Computed values

* β-gallium oxide, C replacing O (C_O), 3-fold Ga-coordinated O site, mean distance 1.87 Å, total magnetic moment 0 μB for q = +2 and 1 μB for q = +1, metastable configuration for q = +2: r2SCAN meta-GGA (remark: one charge is never the lowest (negative U); a lower electronic state was found; such values missed their lab check) emission width at 0 K (electron capture at charge +2) 0.58 eV
* zinc-blende SiGe (#216), Pt replacing Si (Pt_Si), atomically ordered alloy, net magnetization 1 μB/cell (q = -1), 0 μB/cell (q = -2): HISS (remark: the same atoms are lower as another defect; the spin is unsure; such values missed their lab check) emission width at 0 K (hole capture at charge -2) 0.11 eV
* monoclinic HfO2 (P21/c), Cd on Hf's site, net spin 1 μB at charge +1 and 0 μB at charge 0: DD-r²SCAN (remark: the same atoms are lower as another defect; such values missed their lab check) emission width at 0 K (electron capture at charge +1) 0.55 eV
* silicon-I, substitutional Cu (Cu_Si), μ_tot(q = -1) = 0 μB, μ_tot(q = -2) = 1 μB: HISS (remark: the spin is unsure; a lower electronic state was found; such values missed their lab check) emission width at 0 K (electron capture at charge -1) 0.10 eV
* alpha-Al2O3 (R-3c), Br on O's site, net spin 1 μB at charge +4 and 2 μB at charge +3, in a metastable form at charge +3: HSE06 hybrid DFT (remark: it has rearranged away from the named sites; one charge is never the lowest (negative U); the spin is unsure; an unsure charge correction; such values missed their lab check) emission width at 0 K (electron capture at charge +4) 0.79 eV
* beta-silicon nitride, Ge replacing N (Ge_N), 3-fold Si-coordinated N site, mean distance 1.73 Å, total magnetic moment 1 μB for q = 0 and 0 μB for q = -1, metastable configuration for q = -1: HISS (remark: one charge is never the lowest (negative U); such values missed their lab check) emission width at 0 K (electron capture at charge 0) 0.61 eV, emission width at 0 K (hole capture at charge -1) 0.61 eV
* alpha-quartz SiO2 (P3221), interstitial Au, net spin 1 μB at charge +2 and 0 μB at charge +1: HSE06 hybrid DFT (remark: such values missed their lab check) emission width at 0 K (electron capture at charge +2) 0.61 eV
* wurtzite gallium nitride (#186), As replacing Ga (As_Ga), μ_tot(q = +1) = 1 μB, μ_tot(q = 0) = 0 μB: DD-r²SCAN (remark: one charge is never the lowest (negative U); such values missed their lab check) emission width at 0 K (hole capture at charge 0) 0.48 eV
* 4H-silicon carbide, Ta in an interstitial position (Ta_i), μ_tot(q = 0) = 1 μB, μ_tot(q = -1) = 0 μB: HSE06 hybrid DFT (remark: such values missed their lab check) emission width at 0 K (hole capture at charge -1) 0.39 eV
* monoclinic zirconia, Hg replacing Zr (Hg_Zr), spin-polarized, total moment 0 μB at charge state 0 and 1 μB at charge state -1, not the lowest-energy structure but a metastable one at charge state -1: HISS (remark: one charge is never the lowest (negative U); the host also self-traps holes; such values missed their lab check) emission width at 0 K (hole capture at charge -1) 0.48 eV